HSE06 hybrid DFT predicts that neutral Ti on the Nb site (Ti$_{Nb}$) (next to 1 C and 5 N) in Nb$_{2}$Ti$_{3}$CN$_{4}$ (space group I4mm, No. 107) (50-atom cell) has a density of states within about 0.4 eV of the Fermi energy of 0.316 states/eV per atom. HISS predicts that the (10-10) face of Ni-Sn compound NiSn (space group P6/mmm, No. 191) (10.6 Å film) (remark: doubtful: it includes the strain energy of another functional's geometry) has a specific surface energy of 1.3 J/m². rev-vdW-DF2 predicts that neutral Mg on the Zn site (Mg$_{Zn}$) in Mg-La-Pd-Zn compound MgLaPd$_{2}$Zn (space group I-4m2, No. 119) (25-atom cell, from the pure elements) (remark: doubtful: it includes the strain energy of another functional's geometry) has a formation energy E$_{f}$ of 0.2 eV. TPSS gives a neutral missing Ag atom (v$_{Ag}$) (6-fold site) in silver lead oxide (Ag$_{5}$Pb$_{2}$O$_{6}$) (space group P-31m, No. 162) (26-atom cell, from the pure elements) (remark: doubtful: it includes the strain energy of another functional's geometry) a formation energy E$_{f}$ of 0.5 eV. r2SCAN meta-GGA predicts that Cd substituting for Ag in AgCuIn2Te4 (space group I-42m) (1 in 4) has a unit cell dimension a of 6.430 angstrom, a c-axis lattice parameter of 12.62 angstrom, a doped-site bond distance d$_{avg}$, averaged over the 4 nearest neighbours of 2.853 angstrom and a per-atom volume change ΔV/V$_{0}$ of 1.549 %. HSE03 gives the (11-20) face of cesium copper antimonide (Cs$_{5}$CuSb$_{2}$) (space group R-3m, No. 166) (6.3 Å film) a conduction band minimum below the vacuum level of 1.1 eV. PBEsol+U gives a neutral C vacancy in MnCO3 (space group P2/c) (40-atom cell) (remark: not the ground state) a total spin magnetic moment of the cell of 36 μ_B and a maximum spin magnetic moment on a single atom of 4.663 μ_B. DFT (PBEsol) gives Ir-site Pt (Pt$_{Ir}$) (11-fold site) in Zr-Ir-In compound Zr$_{2}$Ir$_{3}$In$_{2}$ (space group R-3m, No. 166) (8.33% Pt) a density of states within about 0.4 eV of the Fermi energy of 0.362 states/eV per atom. mBEEF predicts that a neutral missing Al atom (v$_{Al}$) (site 4 of 5) in Pt-Ni-Cu-Al compound Pt$_{3}$NiCuAl$_{7}$ (space group Amm2, No. 38) (24-atom cell, from the pure elements) (remark: doubtful: it includes the strain energy of another functional's geometry) has a formation energy E$_{f}$ of 2.7 eV. DFT-LDA predicts that a neutral Co vacancy in a sheet of CoAlCl6 (32-atom cell) has a work function φ of 7.4 eV. DFT (PBEsol) gives Pd-site Ag (Ag$_{Pd}$) in Sr-Pd-In compound SrPd$_{4}$In$_{6}$ (space group I-42m, No. 121) (1 in 12) a ΔE$_{sub}$ of 0.9 eV. SCAN+rVV10 gives Se substituting for P in BaIrP (space group P213) (1 in 8) a density of states within about 0.4 eV of the Fermi energy of 0.262 states/eV per atom. MACE-MPA-0 (machine-learned potential) gives Ni-site Bi (Bi$_{Ni}$) in cesium nickel sulfide (Cs$_{2}$Ni$_{3}$S$_{4}$) (space group P6$_{3}$/mmc, No. 194) (1 in 12) a ΔE$_{sub}$ of 1.8 eV. HSE06 hybrid DFT gives InHgTlBrCl$_{5}$ (space group P1, No. 1) a computed energy gap of 3.6 eV. PET-OMAD-S (machine-learned potential) gives Hf-site Zr (Zr$_{Hf}$) in hafnium indium nitride (Hf$_{2}$InN) (space group P6$_{3}$/mmc, No. 194) (1 in 16) a ΔE$_{sub}$ of -0.2 eV. PBEsol+D3(BJ) predicts that Br substituting for Se in a sheet of Bi2S2Se (1 in 7) has a work function φ of 4.8 eV.